First-principles data

Q: What does LAK on r2SCAN geometries give for an O atom (bonded to 1 In and 3 Zn at 1.93 to 2.14 Å) in amorphous phase of In-Ga-Zn-O with 1:1:2 cation stoichiometry (undefected host, quenched structure no. 7) (remark: such values missed their lab check; a learned potential made the glass)?
A: The quadrupole coupling C_Q of ¹⁷O is 3.07 MHz.

Task: estimate the LAK on r2SCAN geometries result for an O atom (bonded to 3 In; to 4 In without the defect; 1.72 Å from the defect) at an O vacancy holding two H (charge +2; as one H on metal and a hydroxyl; the missing O was bonded to 4 In; nearest metals In at 2.0 Å, In at 2.3 Å, In at 2.4 Å, In at 2.9 Å and In at 4.0 Å) in amorphous In2O3 (remark: such values missed their lab check; a learned potential made the glass).
Answer: quadrupole coupling C_Q of ¹⁷O 4.03 MHz

Q: What does ωB97M-V//ωB97X-D3(BJ) give for the gas-phase dissociation Y(NH2)(NMe2)2⁻ → Y(NH2)(NMe2) + NMe2⁻ (remark: not checked against measurements)?
A: The dissociation energy at 0 K is 3.38 eV.

Task: estimate the DFT (r2SCAN) result for an unsupported 0.93-nm-thick nanosheet with (010) faces, made of RhSi (rhodium silicide) (Pnma, orthorhombic) (6-layer slab).
Answer: density of states at the Fermi level 0.356 states/(eV atom)

Task: estimate the r2SCAN+rVV10//rev-vdW-DF2 result for solid Cr(C7H5N)2 (C7H5N has SMILES N#Cc1ccccc1) (molecular solid, space group: P21/c, formula units per primitive cell: 4) (remark: the same calculation in rev-vdW-DF2 missed its lab check on differences between like compounds).
Answer: static sublimation energy (no vibrations) 138.5 kJ/mol and sublimation enthalpy at 298 K 132.8 kJ/mol

Q: What does RPBE//rev-vdW-DF2 give for COOH adsorbed on the Al/Ru termination of RuAl(110) (remark: the same calculation in rev-vdW-DF2 missed its lab check)?
A: The formation energy (against H2O(g), CH4(g) and H2(g)) is 1.77 eV.

Q: What does PBEsol ΔSCF on r2SCAN+rVV10 geometries give for an N atom (in H3N2; bonded to 2 H and N; accepting an H bond from O, donating an H bond to O) of the adsorbed product of the step OH* + N2H4 → NHNH2* + H2O on hydroxylated rutile SnO2(110), with 4.7 terminal OH and 4.7 bridging OH per nm² (coverage 0.78 per nm²) (remark: not checked against measurements; the product may have lower forms)?
A: The core-level N 1s binding-energy shift (relative to N bonded to 2 H and N in gaseous N2H4) is -0.36 eV.

Q: What does DFT (r2SCAN) give for an O atom (bonded to 1 Ga and 2 Zn; 3.38 Å from the defect) at interstitial H (charge +1; as a hydroxyl; nearest metals Zn at 2.3 Å, Zn at 2.4 Å, Zn at 2.4 Å, Ga at 2.6 Å and Zn at 3.1 Å) in amorphous Ga-Zn oxide (Ga:Zn = 1:5) (remark: such values missed their lab check; a learned potential made the glass; includes a lasting rearrangement of the glass)?
A: The quadrupole coupling C_Q of ¹⁷O is 4.62 MHz and the field-gradient asymmetry η is 0.24.

Task: estimate the r2SCAN+rVV10 result for the band of the S-H stretch of weakly hydrogen-bonded SH bonded to three Zn (2 modes per cell) on ZB ZnS(110) at a coverage of 1 H$_{2}$S per top-layer Zn (2/3 as H$_{2}$S*, 1/3 as SH* + H*) (computational cell 1.2 nm² in area) (remark: rough for a hydrogen-bonded group).
Answer: anharmonic wavenumber (Morse estimate) 2444 cm-1

Task: estimate the LAK on r2SCAN geometries result for an In atom (bonded to 6 O; 3.54 Å from the defect) (the higher in coupling of 2 such) at an O vacancy with one H 2.1 Å away (charge -1; as H on metal; the missing O was bonded to 1 In and 3 Zn; the metals nearest to the vacant site are Zn at 1.6 Å, Zn at 1.9 Å, In at 2.0 Å, Zn at 2.7 Å and Zn at 3.3 Å) in amorphous In-Ga-Zn oxide (In:Ga:Zn = 3:1:1) (remark: such values missed their lab check, which had only other elements; a learned potential made the glass; it may ionize in a larger cell; metals trap two of the electrons, and in HSE06 such forms are almost never as stable as charge +1).
Answer: quadrupole coupling C_Q of ¹¹⁵In 216 MHz

Q: What does RPBE on rescaled r2SCAN geometries give for an unsupported 0.59-nm-thick nanosheet with (101) faces, made of MoSi$_{2}$ (molybdenum disilicide) (I4/mmm, tetragonal) (6-atomic-layer slab, both surfaces Si-terminated, unrelaxed spacing of 0.99 Å to the subsurface Mo layer, ordered N adlayer (7.4 atoms/nm²) on the top surface, T = 300 K, transport along [1-1-1]) (remark: not checked against measurements; partly reconstructed from the ideal cut; functionals differ widely on its moments)?
A: The ballistic conductance per width (Fermi level shifted by -0.2 eV) is 3.62 G₀/nm, the ballistic conductance per width (Fermi level shifted by -0.1 eV) is 3.41 G₀/nm, the ballistic conductance per width (Fermi level shifted by +0.1 eV) is 3.74 G₀/nm and the ballistic conductance per width (Fermi level shifted by +0.2 eV) is 3.65 G₀/nm.

Task: estimate the binary-encounter-Bethe (BEB) theory on G0W0 levels//ωB97X-D3(BJ) result for gaseous SbMe2 (name: dimethylantimony) (remark: not checked against measurements).
Answer: total electron-impact ionization cross section at 8 eV 0.0626 Å², total electron-impact ionization cross section at 10 eV 0.630 Å², total electron-impact ionization cross section at 12 eV 1.58 Å², total electron-impact ionization cross section at 15 eV 3.07 Å², total electron-impact ionization cross section at 20 eV 5.95 Å² and total electron-impact ionization cross section at 30 eV 9.52 Å²

Q: What does HSE06 ΔSCF on r2SCAN+rVV10 geometries give for a surface Si atom (bonded to 3 N, and to C of the adsorbate; 0.2 Å below the adsorbate-free surface's top heavy atom) beside reacted SiHMe3 (split into C2H7Si (on N and Si) and CH3 (on Si)) on bare β-Si3N4(0001) (coverage 0.67 per nm²) (remark: its lab check passed, but had no case like this; the surface is metastable, as it has a lower form; other products may be lower)?
A: The core-level Si 2p3/2 binding energy (from the vacuum level of the adsorbate-free surface, calibrated to one measured line) is 107.16 eV and the core-level Si 2p3/2 binding-energy shift (relative to the substrate's own line) is 0.35 eV.

Task: estimate the r2SCAN ΔSCF on r2SCAN+rVV10 geometries result for a C atom (bonded to 4 C) of intact adsorbed dicobalt hexacarbonyl tert-butylacetylene on surface-hydroxylated m-ZrO$_{2}$(-111) (4.5 OH_br/nm²) (areal coverage of 0.75 per square nanometer) (remark: not checked against measurements; at best metastable, as a reacted form is lower; less sure, as electrons probably drifted into a level that the hole pulls down).
Answer: core-level C 1s binding-energy shift (relative to C bonded to 4 C in gaseous CCTBA) -0.64 eV and final-state (screening) part of the C 1s shift (relative to C bonded to 4 C in gaseous CCTBA) -0.76 eV

Task: estimate the r2SCAN with semicore states result for an O atom (bonded to 3 Ga at 1.87 to 1.98 Å) in amorphous Ga2O3 (defect-free, quenched sample 6) (remark: such values missed their lab check; a learned potential made the glass).
Answer: quadrupole coupling C_Q of ¹⁷O -2.74 MHz

Task: estimate the r2SCAN+rVV10 with HSE06 band edges result for a Si interstitial in tellurobismuthite (bismuth telluride) (Δμ$_{i}$ = 0 for all elements, relative to the elemental phases) (remark: a lower state may be missing; not checked against measurements).
Answer: formation energy with Fermi level in mid gap 1.38 eV and most stable charge with Fermi level in mid gap 2 e

Task: estimate the DFT (r2SCAN) result for an O atom (bonded to 4 Zn; 2.60 Å from the defect) at interstitial H (charge -1; as H on metal; nearest metals Zn at 1.7 Å, Zn at 1.7 Å, Zn at 1.7 Å, Zn at 3.3 Å and Zn at 3.4 Å) in amorphous indium-zinc oxide (1:5 In:Zn) (remark: not checked against measurements; a learned potential made the glass; usually not the lowest form at this charge; without the cell's charged background, about 0.2 eV higher per unit of positive charge; with the core hole its sign may differ).
Answer: initial-state O 1s binding-energy shift (relative to its element's mean in the defect-free film) 0.02 eV and initial-state O 1s binding-energy shift (relative to the same atom without the defect) 0.05 eV

Task: estimate the HSE06 on r2SCAN geometries result for an extra iridium atom in CH$_{2}$-bridged organosilicate glass (SiCOH) with a CH$_{2}$ bridge fraction of 0.25 (q = +3, E$_{F}$ = E$_{g}$/2 above the VBM, average of the lowest-energy sites of all cells) (remark: not checked against measurements; the glass is a bond-switching model).
Answer: solution energy (against a free Ir atom) 4.58 eV

Q: What does LAK on r2SCAN geometries give for an O atom (bonded to 3 Ga; 2.61 Å from the defect) at interstitial H (charge -1; as H on metal; nearest metals Ga at 1.5 Å, Zn at 2.1 Å, Ga at 2.5 Å, Ga at 2.8 Å and Ga at 2.9 Å) in amorphous gallium-zinc oxide (5:1 Ga:Zn) (remark: such values missed their lab check; a learned potential made the glass; usually not the lowest form at this charge)?
A: The quadrupole coupling C_Q of ¹⁷O is 4.80 MHz.

Q: What does HSE06 (partly with r2SCAN force constants) + T-matrix give for interstitial H in zinc-blende AlAs (F-43m) (charge -1) (remark: not checked against measurements; the defect's scattering is probably a little low; a charged defect's resonance can depend on the cell's size)?
A: The lowest resonant phonon-scattering frequency (sharp or broad, from the scattering phase shifts) is 2.0 THz.

Task: estimate the PW6B95-D3(BJ)//ωB97X-D3(BJ) (ωB97X-V for some structures) result for an intermediate formed when WO(CH$_{3}$)$_{3}$F undergoes gas-phase ligand exchange with Al(CH$_{3}$)$_{3}$ to yield WO(CH$_{3}$)$_{4}$ and Al(CH$_{3}$)$_{2}$F (on the singlet surface, new bonds made with the old ones still present) (remark: not checked against measurements).
Answer: enthalpy at 298 K relative to the separated reactants -85.1 kJ/mol

Q: What does HSE06 + one-dimensional multiphonon theory give for In substituting for Al in alpha-alumina (total magnetic moment 1 μB for q = -1 and 0 μB for q = -2) (remark: one charge is never the lowest (negative U); such values missed their lab check badly, and real capture can be far faster)?
A: The direct multiphonon capture cross-section at 300 K (electron capture at charge -1) is 2.3e-16 cm², the direct multiphonon capture cross-section at 150 K (electron capture at charge -1) is 4.6e-17 cm², the direct multiphonon capture cross-section at 450 K (electron capture at charge -1) is 5.3e-16 cm², the direct multiphonon capture coefficient at 300 K (electron capture at charge -1) is 4.4e-09 cm³/s and the activation energy of the capture cross-section near 300 K (electron capture at charge -1) is 0.06 eV.

Q: What does harmonic transition-state theory on RPBE//rev-vdW-DF2 give for the reaction Al(CH3CH(CH2)CH3)3* → Al(CH3CH(CH2)CH3)2* + CH3CH(CH2)CH3* on Al-terminated θ-CuAl2(001) precovered with 2.7 (Cp) per nm² (slab area 1.83 × 10⁻¹⁴ cm² per cell) (remark: the barrier may be too high, as the path starts above the reactants' lowest state; a lower path, on which other bonds change too, may exist; may be too fast, as any rise to the separated fragments isn't counted; the reactant is unbound in this method, so this means little)?
A: The log10 of the forward rate constant in s⁻¹ (200 °C) is -11.3, the log10 of the forward rate constant in s⁻¹ (300 °C) is -7.1 and the log10 of the forward rate constant in s⁻¹ (400 °C) is -4.2.

Task: estimate the RPBE + transition-state theory with r2SCAN vibrations result for the Ti vacancy on Si/Ti-terminated C54 TiSi2(100) (ideal cut, with a the shortest axis and c the longest) (remark: the same calculation in r2SCAN missed its lab check on pure metals' adatoms; a lower path may exist; may depend on the cell's size; may not be converged with the cell's size; this ideal face wouldn't be stable in equilibrium).
Answer: log10 of the defect's own diffusion coefficient in cm²/s at 300 °C (along [0-11]) -10.3